DFT results

Task: estimate the DFT-r2SCAN result for the C_{i} defect in tetragonal Ta4N5 (I4/m, tetragonal) (most favorable site, C coordination: 1 N, host N off-lattice).
Answer: shortest carbon-nitrogen distance 1.51 Å and off-centre distance of carbon from the closest ideal nitrogen site (vacated) 0.72 Å

Task: estimate the HSE06 ΔSCF on r2SCAN geometries result for an In atom (with a share of the trapped electrons; neighbours O at 2.10, 2.12, 2.21 and 2.25 Å; H at 2.35 Å; nearest metal In at 2.99 Å; 1.93 Å from the defect) at an O vacancy with one H 2.5 Å away (charge -1; as H on metal; the missing O was bonded to 4 In; the metals nearest to the vacant site are In at 1.9 Å, In at 2.0 Å, In at 2.0 Å, In at 2.4 Å and In at 3.7 Å) in amorphous InGaZnO_x (In/Ga/Zn molar ratio 4/1/1) (remark: not checked against measurements; a learned potential made the glass; the structure isn't a minimum in HSE06; it may ionize in a larger cell; metals trap two of the electrons, and in HSE06 such forms are almost never as stable as charge +1; includes a lasting rearrangement of the glass; without the cell's charged background, about 0.2 eV higher per unit of positive charge).
Answer: EB(In 3d) − ⟨EB(In 3d, defect-free film)⟩ -0.11 eV

Task: estimate the r2SCAN+rVV10 result for the band of the rock of NH2 bonded to N (mixed with the bend of NH bonded to Mo and N; one mode per cell) at the reacting site after the step O-MoCl4* + N2H4 → O-MoCl3(NHNH2)* + HCl (earlier: MoCl5 binds at O-H and loses Cl as HCl) on (101)-oriented alpha-cristobalite SiO2 with 4.9 Q3 Si-OH surface sites per nm² (slab model with a cell area of 1.6 nm²) (remark: the product may have lower forms).
Answer: relative contribution of the named vibration to the band 67 %

Q: What does r2SCAN with a full core hole give for an O atom (of a hydroxyl; neighbours Ga at 1.91 Å (which has 5 O), Zn at 1.94 Å (4 O); H at 0.975 Å; 0.97 Å from the defect) at interstitial H (charge +1; as a hydroxyl; nearest metals Zn at 2.3 Å, Ga at 2.4 Å, Ga at 2.9 Å, Zn at 3.0 Å and Ga at 3.1 Å) in a-GaZnO (Ga:Zn = 2:1) (spectral broadening 1 eV, measured ZnO peak used as the energy calibration standard) (remark: such values missed their lab check; a learned potential made the glass; includes a lasting rearrangement of the glass)?
A: The O K-edge absorption onset at a cross section of 0.25 Mb is 533.89 eV, the centre of gravity of the oxygen K-edge X-ray absorption spectrum over 528–548 eV is 539.69 eV, the 1st peak energy in O K-XANES (of 2 peaks) is 537.0 eV and the O K-edge absorption peak energy (2nd of 2 peaks) is 542.3 eV.

Q: What does ωB97M-V/SMD//B3LYP-D4 give for the second transition state in the aqueous oxidation of the Si-H bond of Si(SiH3)F2-H (a cluster model of silicon) by peracetic acid with HF (3 further explicit waters, etchant at 1 mol/L, its parts already together, multistep oxidation; at this point: H-O forms, Si-H breaks, O-O breaks and H transfer)?
A: The WBI of the Si–H bond to the leaving group is 0.59, the q_IAO(central Si) is 1.38 e and the intrinsic atomic orbital (IAO) charge of the departing hydrogen is -0.20 e.

Q: What does ωB97M-V/SMD//B3LYP-D4 with no outer waters give for [Hf(C8H4O4)(OH)2(H2O)3] dissolved in water (distorted pentagonal bipyramidal, singlet, ligand bound by 2 carboxyl O; ligand, in any protonation state: phthalate)?
A: The smallest Hf–O_carboxyl WBI is 0.46, the highest Hf–O(carboxyl) Wiberg bond order is 0.54, the lowest Hf–OH WBI is 0.77, the maximum hafnium–hydroxide bond order (Wiberg) is 0.87, the smallest WBI between Hf and a coordinated water molecule is 0.31 and the highest WBI among the Hf–H2O bonds is 0.32.

Task: estimate the RPBE on r2SCAN geometries result for La diffusion by exchange with a vacancy in tetragonal Ru2Al3 (I4/mmm, tetragonal) (occupying the Ru lattice site, associated with a missing Ru atom) (remark: the same calculation in r2SCAN missed its lab check).
Answer: activation energy of diffusion at a fixed vacancy concentration 2.14 eV

Task: estimate the optB88-vdW//rev-vdW-DF2 result for PH2_ads → PH_ads + H_ads on silicon-terminated Mo5Si3(110) (remark: not checked against measurements).
Answer: energy change of the surface reaction, each species adsorbed on its own 0.12 eV

Q: What does RPBE on r2SCAN geometries give for the recoil ejection of O from the surface of initially clean Ru(10-10) surface with O at a coverage of 17.4 × 10¹⁴ cm⁻² (primary knock-on atom O in the topmost position, 2 O–Ru bonds to the slab, directed along the normal toward vacuum, 0.92 nm² cell, 0 K) (remark: the same calculation in r2SCAN missed its lab check on differences between elements' cohesive energies)?
A: The energy required to fully detach neutral O without re-optimisation of any atomic positions is 5.55 eV.

Task: estimate the DD-PBE0 on HSE06 geometries result for F_{O}-Ti_{Hf} in ordered Hf0.5Zr0.5O2 (Pc, monoclinic) (polar orthorhombic polymorph, (001) planes occupied alternately by hafnium and zirconium, net charge 0, electron spin 1/2, at the oxygen position averaging 2.11 Å from 2 Hf and 1 Zr, symmetry close to C1).
Answer: total spin population on the F atoms 0.01 electrons, total spin population on the Hf atoms 0.00 electrons, total spin population on the O atoms 0.07 electrons, total spin population on the Ti atoms 0.90 electrons and total spin population on the Zr atoms 0.01 electrons

Task: estimate the r2SCAN with semicore states result for an O atom (bonded to 1 In and 3 Zn at 1.97 to 2.09 Å) in a-InZnO (In:Zn = 5:1) (defect-free quenched configuration #3) (remark: such values missed their lab check; a learned potential made the glass; the sign means little, as η is near 1).
Answer: NQCC C_Q for ¹⁷O -2.72 MHz

Task: estimate the r2SCAN+rVV10 result for the reaction Si-N + H2S → Si-SH + H-N of one molecule with one Si-N bond in Si2N2O (amorphous) (with the molecule beside the bond before reaction, for one typical 1.75 Å Si–N bond, attacked Si bonded to 1 O and 3 N, leaving N to 3 Si at 87° and 134° to the bond) (remark: a learned potential made the glass).
Answer: Bader charge on Si at the site of attack 3.13 e, AIM charge on the departing nitrogen atom -2.26 e, QTAIM charge of the molecule's S atom 0.00 e and partial charge (Bader) on the transferred H 0.02 e

Task: estimate the HSE06 on r2SCAN geometries result for a Ga atom (bonded to 5 O; 3.07 Å from the defect) at an O vacancy (charge +2; the missing O was bonded to 3 Ga; nearest metals Ga at 2.4 Å, Ga at 2.5 Å, Ga at 2.7 Å, Ga at 3.1 Å and Ga at 3.7 Å) in a-Ga2O3 (remark: such values missed their lab check; a learned potential made the glass; includes a lasting rearrangement of the glass).
Answer: ⁷¹Ga quadrupole coupling constant (C_Q) -29.2 MHz

Task: estimate the ωB97M-V/C-PCM//B3LYP-D4 result for the aqueous oxidation of the Ge-Ge bond of Ge(GeH3)(OH)2-GeH3 (a cluster model of germanium) by Br2 (3 further explicit waters, etchant at 1 mol/L, one-step oxidation) (remark: this method missed its lab check; the change with temperature is unreliable; ωB97M-V's barriers for Ge and SiGe are far above those from measured etch rates).
Answer: log10 of the Eyring rate constant per bond (s⁻¹) at 80 °C and 1 M etchant -1.0

Q: What does PBE0-D3(BJ)/SMD//B3LYP-D4 give for the aqueous oxidation of the Si-H bond of SiH(NH2)2-H (a cluster model of hydrogen-rich nitride or polysilazane) by peracetic acid (microsolvated by 3 additional H2O, c(etchant) = 1 mol/L, oxidation in multiple steps) (remark: this method missed its lab check; the change with temperature is unreliable; probably overstates the barrier, as another protonated group would leave first)?
A: The log10 of the Eyring rate constant per bond (s⁻¹) at 80 °C and 1 M etchant is 6.6.

Task: estimate the RPBE on r2SCAN geometries result for an extra W atom in amorphous Ti37Al27C36 (relaxed from the largest voids, mean over sites) (remark: the same calculation in r2SCAN missed its lab check; a learned potential made the glass; an estimate, as the glass settled further at some sites; other atoms move most in some hops; single hops understate the barrier to diffusion).
Answer: solution energy at the transition state of the lowest-barrier hop (bulk W reference) 2.22 eV

Q: What does ωB97M-V/C-PCM//B3LYP-D4 give for the rupture of the Si–N linkage upon OH⁻ attack on Si(NH2)3–NH2 (a molecular model of silicon nitride) in aqueous media (without additional explicit water molecules, etchant 1 mol L⁻¹, associative route) (remark: this method missed its lab check; with so few waters the barrier may be far off; ωB97M-V's Si-N barriers are far below those from measured etch rates)?
A: The activation free energy at 25 °C (largest rise from the reactants or any earlier minimum) is 50.2 kJ/mol and the log10 of the Eyring rate constant per bond (s⁻¹) at 25 °C and 1 M etchant is 4.0.

Task: estimate the rev-vdW-DF2 result for the band of the N-H stretch of weakly hydrogen-bonded NH bonded to two Si (2 modes per cell) at the reacting site before the step Ru(chd)(CO)3 → Ru(chd)(CO)2* + CO (chd = 1,3-cyclohexadiene) on β-Si3N4(0001) with NH2 and NH coverages of 6.0 and 6.0 nm⁻² (slab model with a cell area of 1.5 nm²) (remark: not checked against measurements).
Answer: infrared intensity per cell for polarization perpendicular to the surface 25 km/mol

Task: estimate the DFT-r2SCAN result for hexagonal ZnO (P63mc) with Bi substituting for 2.78% of the Zn atoms (1.2×10²¹ cm⁻³) (neutral dopants on a regular lattice, r2SCAN cell of the dopant-free crystal, SOC off) (remark: not checked against measurements).
Answer: Bi p level centre in the conduction band, measured from the valence-band maximum 3.76 eV, bottom of the Bi p level in the conduction band (above the valence band edge) 3.63 eV, top of the Bi p level in the conduction band above the valence band edge 4.11 eV, Bi p-level occupancy in the conduction band 0.0 % and share on Bi of the Bi p level in the conduction band 31 %

Task: estimate the r2SCAN on HSE06 geometries result for Zn_{Ga}-Zn_{Ga} in zincblende gallium phosphide (F-43m, cubic) (charge -1, spin 1/2, about C2v symmetry, nucleus: Ga with 4 P at 2.34 to 2.37 Å, 4.5 Å from the atom with the most spin, mean of 4 alike) (remark: probably depends on the cell's size).
Answer: spin density integrated over the atom's Voronoi cell -0.001 electrons

Task: estimate the DFT-r2SCAN result for an In atom (bonded to 5 O; 3.86 Å from the defect) at an O vacancy (charge 0; the missing O was bonded to 2 In and 1 Ga; nearest metals In at 1.9 Å, In at 2.1 Å, Ga at 2.2 Å, In at 3.6 Å and In at 3.6 Å) in a-InGaO (In:Ga = 2:1) (remark: such values missed their lab check, which had only other elements; a learned potential made the glass; it may ionize in a larger cell).
Answer: C_Q (e²qQ/h) of ¹¹⁵In -181 MHz and asymmetry parameter η of the electric field gradient tensor 0.68

Q: What does r2SCAN+rVV10 give for one F atom on free-standing graphene with a four-atom hole (one C and its three neighbours) whose 6 rim atoms each carry one H (remark: barely checked against measurements)?
A: The adsorption energy at the most favorable site (isolated-atom reference, positive if exothermic) is 3.09 eV, the deepest-site energy with respect to half a F2 molecule is -2.24 eV and the deepest-site energy with respect to the adsorbed atom on the undefected layer is -1.57 eV.

Q: What does rev-vdW-DF2 give for the band of the bend of CH bonded to two C (mixed with the skeletal bend at C bonded to two C and Si; the 8th highest in wavenumber of 9 such; one mode per cell) at the reacting site after the step O-H* + SiPh(OMe)3 → O-SiPh(OMe)2* + MeOH on hydroxylated α-Al2O3(0001) surface with 15.3 bridging OH groups per nm² (slab model with a cell area of 1.4 nm²) (remark: not checked against measurements; the product may have lower forms)?
A: The infrared intensity per cell for polarization perpendicular to the surface is 18 km/mol.

Task: estimate the PBEsol ΔSCF on r2SCAN+rVV10 geometries result for a surface Hf atom (bonded to 4 O and 2 F, and to F of the adsorbate; 1.1 Å below the adsorbate-free surface's top heavy atom) beside intact adsorbed CF4 on fluorinated monoclinic HfO2(001) with 7.6 × 10¹⁴ bridging F atoms/cm² (coverage 0.95 × 10¹⁴ cm⁻²) (remark: its lab check passed, but had no case like this; one of several forms of this termination; the surface is metastable, as it has a lower form; its calibration, in a metal, may not carry over; less sure for a transition metal in a compound).
Answer: EB(Hf 4f7/2) (adsorbate-free surface E_vac = 0, calibrated to one experimental line) 22.38 eV

Task: estimate the DFT-r2SCAN result for an H atom (neighbours Zn at 1.63 Å (which has 3 O), In at 2.09 Å (4 O); nearest O at 2.82 and 2.85 Å) at an O vacancy holding two H (charge 0; as two H on metals; the missing O was bonded to 2 In and 2 Zn; nearest metals Zn at 2.1 Å, Zn at 2.1 Å, In at 2.2 Å, In at 2.8 Å and Zn at 3.2 Å) in amorphous In-Zn oxide (In:Zn = 1:5) (remark: such values missed their lab check, which had only other elements; a learned potential made the glass).
Answer: ²H quadrupole coupling constant C_Q 0.058 MHz and asymmetry parameter η of the electric field gradient tensor 0.25

Q: What does ωB97M-V/C-PCM//B3LYP-D4 give for the aqueous cleavage of the Si-O bond of SiF3-OHf(OH)3 (a cluster model of a silicate of Hf) by H3PO4 (3 further explicit waters, etchant at 1 mol/L, associative path) (remark: this method missed its lab check; includes the metal's uptake of water; the metal may hold too few waters; forms with a further bridge, which can be much lower, were left out)?
A: The G(reactant complex) − G(separated reactants) at 25 °C is -80.3 kJ/mol, the relative Gibbs energy of TS1 (Si-O formation, 25 °C, separated reactants taken as zero) is -50.1 kJ/mol, the ΔG(INT1, adduct) at 25 °C relative to separated reactants is -66.4 kJ/mol, the relative Gibbs energy of TS2 (hydrogen transfer, 25 °C, separated reactants as zero) is -30.9 kJ/mol, the second-intermediate free energy referenced to the free reactants (adduct, 25 °C) is -49.9 kJ/mol and the free energy of the third transition state (Si-O bond breaking) with respect to the isolated reactants at 25 °C is -19.1 kJ/mol.

Q: What does r2SCAN on r2SCAN+rVV10 geometries give for a C atom (bonded to O and Co, and to Ir of the surface; one of 2 alike) of intact adsorbed dicobalt hexacarbonyl tert-butylacetylene on Ir(111), with a quarter layer of O in fcc hollows (2×2) (coverage 0.98 per nm²) (remark: at best metastable, as a reacted form is lower)?
A: The net Bader charge of the carbon atom in the ground state is 0.87 e, the q_Bader(C) with the core hole (hole charge included) is 0.17 e, the core-hole-induced increase in the adsorbate's Bader electron count (overestimates CT) is 1.01 and the peak-to-peak variation of the initial-state carbon 1s shift among like atoms is 0.08 eV.

Q: What does DFT-PBEsol give for antipolar orthorhombic (Pbca) Hf0.5Zr0.5O2 with Be on 3.12% of the cation sites and compensating vacancies on 1.56% of the O sites (clamped to the polar phase's (111) plane at 0% biaxial strain, in its own lowest orientation, one quasi-random Zr16Hf15BeO63 cell) (remark: not checked against measurements)?
A: The shortest edge length of the pseudo-cubic unit cell is 5.017 Å, the pseudocubic lattice parameter bpc, with apc ≤ bpc ≤ cpc is 5.075 Å and the longest edge of the pseudocubic cell is 5.243 Å.

Q: What does DD-r2SCAN give for Hg on In's site in zinc-blende InP (F-43m) (in its lowest form at each charge)?
A: The elastic dipole P at charge -1, Fermi level at the valence band maximum, with Pij = P δij (positive for expansion of the host) is -0.4 eV.

Q: What does r2SCAN+rVV10 give for the reaction Si-O + HF → Si-F + H-O of one molecule with one Si-O bond in amorphous La2Si2O7 (at one 1.61 Å bond picked for a low transition state, with the attacked Si bonded to 4 O, and the leaving O to 1 Si and 2 La at angles of 121° and 125° to the bond) (remark: barely checked against measurements; a learned potential made the glass; other bonds change too; probably about 0.2 eV too low, to judge by coupled cluster on molecules; the search is unsure in glasses with a metal; includes the molecule's move from another atom, where it may react more easily; next to no barrier is left with zero-point energy; the attacked bond doesn't fully break)?
A: The energy barrier relative to the most stable pre-reaction complex at the bond is 0.02 eV.

Task: estimate the PBEsol on r2SCAN geometries result for Au diffusion by exchange with a vacancy in trigonal ditungsten carbide (P-31m, trigonal) (occupying the W lattice site, associated with a missing W atom) (remark: the same calculation in r2SCAN missed its lab check).
Answer: activation energy of diffusion at a fixed vacancy concentration 2.68 eV

Task: estimate the DFT-HSE06 result for the Sb_{Y} defect in cubic yttrium oxide (Ia-3, cubic) (Y site with O coordination number 6 and average bond distance 2.28 Å, supercell moment 1 μB for charge -3, 0 μB for charge -4) (remark: it has rearranged away from the named sites; one charge is never the lowest (negative U); the same atoms are lower as another defect; such energies were too low in their lab check).
Answer: optical ionization energy (vertical) for electron detrapping from charge -4 1.65 eV